{"compound": "BaSb2B2O7", "space_group": "R32, #155", "system": "Ge_Sb center, substituted fraction x = 1/8", "method": "MACE-MPA-0+D3(BJ) (machine-learned potential)", "energy of substitution [eV]": -0.08}
{"compound": "BiPd2O4", "space_group": "P-1, #2", "system": "Pt_Pd center (site 3 of 4), substituted fraction x = 1/8", "method": "PET-MAD-S 1.6 (machine-learned potential)", "energy of substitution [eV]": -0.02}
{"compound": "β-GaSe", "system": "Pt_Ga center, substituted fraction x = 1/16", "method": "HSE06+D3(BJ)", "remark": "doubtful: it includes the strain energy of another functional's geometry", "energy of substitution [eV]": 2.53}
{"compound": "Pt2Mo", "space_group": "Cmcm, #63", "system": "Pb_Mo center, substituted fraction x = 1/12", "method": "DFT-HSE06", "remark": "doubtful: it includes the strain energy of another functional's geometry", "energy of substitution [eV]": 2.15}
{"compound": "Ga2Ca2O5", "space_group": "Ima2, #46", "system": "Hf_Ga center (4-fold site), substituted fraction x = 1/8", "method": "DFT-HSE06", "energy of substitution [eV]": -1.00}
{"compound": "Pd2CaPAs", "space_group": "I4mm, #107", "system": "Bi_As center, substituted fraction x = 1/9", "method": "MS1", "remark": "doubtful: it includes the strain energy of another functional's geometry", "energy of substitution [eV]": 1.04}
{"compound": "La4InTe3", "space_group": "I4/mmm", "system": "Ga substituting for In, 1 in 4", "method": "DFT-PBEsol", "energy of substitution [eV]": -0.21}
{"compound": "ferroelectric RDP (RbH2PO4)", "system": "S_O center (next to 1 H and 1 P), substituted fraction x = 1/16", "method": "DFT-r2SCAN", "energy of substitution [eV]": 3.10}